We ran HSE06+SOC on conduction electrons in GeSi$_{7}$ (space group P$\bar{4}$3m) and found that its Seebeck coefficient S at T = 300 K and doping concentration 1e+18 cm⁻³ is -372 μV/K, its Seebeck coefficient S at T = 300 K and doping concentration 1e+19 cm⁻³ is -197 μV/K, its Seebeck coefficient S at T = 300 K and doping concentration 1e+20 cm⁻³ is -106 μV/K and its Seebeck coefficient S at T = 300 K and doping concentration 1e+21 cm⁻³ is -45 μV/K.
When Sr$_{2}$PdF$_{6}$ (space group Cmce) is calculated with r2SCAN meta-GGA, the frequency of the highest polar LO mode is 568 1/cm.
When Ag2ZnSnTe4 (space group I-4) is calculated with r²SCAN+rVV10 and r²SCAN, the position of the strongest infrared absorption band is 176 1/cm, the integrated IR intensity (strongest peak) is 254 km/mol, the total intensity of the IR-active modes is 774 km/mol and the frequency of the highest polar LO mode is 190 1/cm.
When Rb$_{2}$Pt$_{3}$S$_{4}$ (space group Fmmm) (300 K) is calculated with r²SCAN+rVV10, the lattice thermal conductivity along the a axis is 3.7 W/mK, the lattice thermal conductivity along the b axis is 3.1 W/mK and the lattice part of the thermal conductivity along c is 0.60 W/mK.
We ran r²SCAN+rVV10 on GaAlSe$_{3}$ (space group Cc) (300 K) and found that its lattice thermal conductivity along the a axis is 6.3 W/mK, its lattice thermal conductivity along the b axis is 5.1 W/mK and its lattice part of the thermal conductivity along c is 7.3 W/mK.
When BiP$_{3}$O$_{9}$ (space group P2$_{1}$/c) is calculated with r2SCAN meta-GGA, the average vibrational frequency of the bismuth atoms is 99 1/cm, the average vibrational frequency of the phosphorus atoms is 640 1/cm and the average vibrational frequency of the oxygen atoms is 515 1/cm.
We ran r2SCAN meta-GGA on hR24-WB$_{3}$ and found that its lattice vibrational free energy at 50 K is 103 meV/atom, its lattice vibrational free energy at 100 K is 103 meV/atom, its lattice vibrational free energy at 200 K is 98 meV/atom, its lattice vibrational free energy at 298 K is 88 meV/atom, its lattice vibrational free energy at 600 K is 31 meV/atom and its lattice vibrational free energy at 1000 K is -95 meV/atom.
When Ba$_{3}$TiS$_{5}$ (space group I4/mcm) is calculated with r²SCAN+SOC, the a-axis electrical conductivity per relaxation time σ/τ of the undoped material at 900 K is 0.00018 ×10¹⁸ per Ω m s and the ratio of c-axis electrical conductivity to relaxation time at 900 K without doping is 0.00035 ×10¹⁸ per Ω m s.